Computed values

Ca2AgSi(010) surface (Amm2, orthorhombic), 7.8 Å film
functional: DFT-PBE
mean nearest-neighbor separation: 2.810 angstrom
film thickness measured between the outermost atomic centers: 6.213 angstrom
minimum nearest-neighbour distance: 2.471 angstrom

gamma-CuBr (F-43m), (110) surface, 15.8 Å film
functional: DFT-PBEsol
remark: doubtful: the cells may differ in a second way, such as a distortion that only some of them made, so their differences needn't come from the stated change
mean nearest-neighbor separation: 2.387 angstrom
film thickness measured between the outermost atomic centers: 14.19 angstrom
minimum nearest-neighbour distance: 2.355 angstrom

SnHf2Se6, sheet
functional: DFT-PBEsol
mean nearest-neighbor separation: 2.637 angstrom
thickness d from the bottommost to the topmost atom: 3.370 angstrom
length of lattice vector a: 3.739 angstrom
b lattice parameter: 19.60 angstrom
average distance d_avg from Hf to the 6 nearest atoms: 2.663 angstrom

ordered Mg0.75Zn0.25O(010) surface (C2/m, monoclinic), 7.6 Å film
functional: DFT-PBE
mean nearest-neighbor separation: 2.047 angstrom
film thickness measured between the outermost atomic centers: 6.006 angstrom
minimum nearest-neighbour distance: 1.987 angstrom

trimagnesium diphosphide(111) surface (Pn-3m, cubic), 10.4 Å film
functional: DFT-r2SCAN
mean nearest-neighbor separation: 2.530 angstrom
film thickness measured between the outermost atomic centers: 7.936 angstrom
minimum nearest-neighbour distance: 2.446 angstrom

YAlO3 (R-3c), (11-20) surface, 10.5 Å film
functional: DFT-r2SCAN
mean nearest-neighbor separation: 1.932 angstrom
film thickness measured between the outermost atomic centers: 9.781 angstrom
minimum nearest-neighbour distance: 1.810 angstrom

ScInO3(100) surface (C2/m, monoclinic), 5.8 Å film
functional: DFT-PBE
mean nearest-neighbor separation: 2.079 angstrom
film thickness measured between the outermost atomic centers: 4.353 angstrom
minimum nearest-neighbour distance: 2.042 angstrom

Cu2ZrP2 (P-3m1), (0001) surface, 18.3 Å film
functional: DFT-PBEsol
mean nearest-neighbor separation: 2.328 angstrom
film thickness measured between the outermost atomic centers: 15.86 angstrom
minimum nearest-neighbour distance: 2.190 angstrom

tetragonal strontium titanium trioxide(100) surface (I4/mcm, tetragonal), 8.2 Å film
functional: DFT-PBEsol
mean nearest-neighbor separation: 1.992 angstrom
film thickness measured between the outermost atomic centers: 7.508 angstrom
minimum nearest-neighbour distance: 1.755 angstrom

O'3-sodium nickel dioxide(100) surface (C2/m, monoclinic), 7.5 Å film
functional: DFT-r2SCAN
remark: doubtful: the cell's symmetry or starting geometry may have kept it from a lower structure
mean nearest-neighbor separation: 1.941 angstrom
film thickness measured between the outermost atomic centers: 7.274 angstrom
minimum nearest-neighbour distance: 1.820 angstrom

RbCd4As3(11-20) surface (R-3m, rhombohedral), 11.2 Å film
functional: DFT-PBEsol
mean nearest-neighbor separation: 2.755 angstrom
film thickness measured between the outermost atomic centers: 9.500 angstrom
minimum nearest-neighbour distance: 2.571 angstrom

Zr2NbN3(10-10) surface (P-3m1, trigonal), 8.3 Å film
functional: DFT-PBEsol
mean nearest-neighbor separation: 2.117 angstrom
film thickness measured between the outermost atomic centers: 6.987 angstrom
minimum nearest-neighbour distance: 1.955 angstrom

tin(IV) oxide(100) surface (P4_2/nmc, tetragonal), 10.8 Å film
functional: DFT-PBE
mean nearest-neighbor separation: 2.078 angstrom
film thickness measured between the outermost atomic centers: 9.362 angstrom
minimum nearest-neighbour distance: 2.050 angstrom

iron dichloride(100) surface (P4_2/mnm, tetragonal), 5.9 Å film
functional: DFT-PBE
remark: not the ground state
mean nearest-neighbor separation: 2.370 angstrom
film thickness measured between the outermost atomic centers: 5.216 angstrom
minimum nearest-neighbour distance: 2.370 angstrom

zinc-blende cadmium monoxide(110) surface, 10.6 Å film
functional: DFT (LDA)
mean nearest-neighbor separation: 2.126 angstrom
film thickness measured between the outermost atomic centers: 8.933 angstrom
minimum nearest-neighbour distance: 2.059 angstrom

aluminum orthotantalate(100) surface (C2/m, monoclinic), 17.4 Å film
functional: DFT-PBEsol
mean nearest-neighbor separation: 1.868 angstrom
film thickness measured between the outermost atomic centers: 16.05 angstrom
minimum nearest-neighbour distance: 1.801 angstrom